DFT results

r2SCAN meta-GGA run on Sn₄Cu₂Ni (space group No. 12) finished: size of the Cu NMR quadrupolar coupling CQ = 6.09 MHz, position of the highest-frequency peak in the copper NQR spectrum = 3.07 MHz
r²SCAN+U run on Ca₂MgCr₂O₈·2H₂O (space group No. 2) finished: size of the Mg NMR quadrupolar coupling CQ = 5.08 MHz, position of the highest-frequency peak in the magnesium NQR spectrum = 1.48 MHz, chromium electric field gradient (Vzz) = 7.85 ×10²¹ V/m², chromium electric field gradient (EFG) asymmetry parameter = 0.53, size of the Cr NMR quadrupolar coupling CQ = 28.5 MHz, position of the highest-frequency peak in the chromium NQR spectrum = 14.9 MHz
r2SCAN meta-GGA run on SrCrNiAs2 (space group I-4m2) finished: size of the Cr NMR quadrupolar coupling CQ = 1.41 MHz, position of the highest-frequency peak in the chromium NQR spectrum = 0.706 MHz, nickel electric field gradient (Vzz) = -1.40 ×10²¹ V/m², nickel electric field gradient (EFG) asymmetry parameter = 0.00, size of the Ni NMR quadrupolar coupling CQ = 5.47 MHz, position of the highest-frequency peak in the nickel NQR spectrum = 2.74 MHz
r2SCAN meta-GGA run on RuLiRb₂F₆ (space group No. 225) finished: size of the Li NMR quadrupolar coupling CQ = 0.052 MHz, position of the highest-frequency peak in the lithium NQR spectrum = 0.026 MHz, ruthenium electric field gradient (Vzz) = -23.4 ×10²¹ V/m², ruthenium electric field gradient (EFG) asymmetry parameter = 0.00, size of the Ru NMR quadrupolar coupling CQ = 261 MHz, position of the highest-frequency peak in the ruthenium NQR spectrum = 78.2 MHz
r2SCAN meta-GGA run on Li2MgSbS4 (space group Imma) finished: size of the Sb NMR quadrupolar coupling CQ = 117 MHz, position of the highest-frequency peak in the antimony NQR spectrum = 34.4 MHz
r2SCAN meta-GGA run on Ga₃Mg₆La₂ (space group No. 189) finished: size of the Ga NMR quadrupolar coupling CQ = 16.3 MHz, position of the highest-frequency peak in the gallium NQR spectrum = 8.48 MHz
r2SCAN meta-GGA run on PdCo₂Hf₃ (space group No. 123) finished: size of the Pd NMR quadrupolar coupling CQ = 60.0 MHz, position of the highest-frequency peak in the palladium NQR spectrum = 18.0 MHz
r²SCAN+rVV10 run on CeLaCs₂Se₄ (space group No. 164) finished: size of the La NMR quadrupolar coupling CQ = 20.4 MHz, position of the highest-frequency peak in the lanthanum NQR spectrum = 4.37 MHz